formula	symmetry	theory	E_f [eV per atom]
ClCs2Se2	C2/m, #12	r²SCAN+rVV10	-1.35
As3Ba6Br2Cl	P-3m1, #164	r²SCAN+rVV10	-1.94
Cl4F2Tl2U	C2/m, #12	r²SCAN+rVV10	-2.26
NH4Fe(SO4)2·2H2O	P1, #1	r²SCAN+U+rVV10	-1.24